{"formula": "sillimanite (Al2SiO5)", "sg": "Pnma", "xc": "r²SCAN", "E_form [eV/atom]": -3.26, "experiment": "formation enthalpy -2589.1 kJ/mol (sillimanite, 298 K)"}
{"formula": "RbBe2BO3F2", "sg": "R32", "xc": "GGA-PBE", "E_form [eV/atom]": -2.85}
{"formula": "Ti2CS2", "sg": "I4/mmm", "xc": "LDA", "remark": "doubtful: it includes the strain energy of another functional's geometry", "E_form [eV/atom]": -0.82}
{"formula": "Si3C2Ge", "sg": "P3m1", "xc": "AM05", "remark": "doubtful: it includes the strain energy of another functional's geometry", "E_form [eV/atom]": 0.20}
{"formula": "W2S3Se", "sg": "Pm", "xc": "vdW-DF2", "E_form [eV/atom]": -0.87}
{"formula": "Co2ZrPt2", "sg": "I4/mmm", "xc": "GGA-PBEsol", "E_form [eV/atom]": -0.32}
{"formula": "Fe2PtNi", "sg": "Cmmm", "xc": "LDA", "remark": "doubtful: it includes the strain energy of another functional's geometry", "E_form [eV/atom]": -0.03}
{"formula": "Pt5Pd3Si8", "sg": "Pm", "xc": "GGA-PBEsol", "E_form [eV/atom]": -0.70}
{"formula": "SrInAs", "sg": "P3m1", "xc": "SevenNet-0+D3(BJ) (machine-learned potential)", "E_form [eV/atom]": -0.69}
{"formula": "Ta2AsP", "sg": "Imm2", "xc": "GGA-PBEsol", "E_form [eV/atom]": -0.80}
{"formula": "Ga2Cd3SnO8", "sg": "Cm", "xc": "r²SCAN", "E_form [eV/atom]": -1.52}
{"formula": "Ge2Sn9C", "sg": "P3m1", "xc": "rev-vdW-DF2", "E_form [eV/atom]": 0.43}
{"formula": "Pb2ZrNbO6", "sg": "P4/mmm", "case": "started as Pmmm", "xc": "rSCAN", "remark": "doubtful: it includes the strain energy of another functional's geometry", "E_form [eV/atom]": -2.42}
{"formula": "scheelite-type KO4I", "xc": "SevenNet-0 (machine-learned potential)", "E_form [eV/atom]": -0.79, "experiment": "formation enthalpy -467.23 kJ/mol (298 K)"}
{"formula": "VTaNb2N4", "sg": "P3m1", "xc": "LAK", "remark": "doubtful: it includes the strain energy of another functional's geometry", "E_form [eV/atom]": -1.23}
{"formula": "VFe7B4", "sg": "Cmm2", "xc": "GGA-PBEsol", "E_form [eV/atom]": -0.41}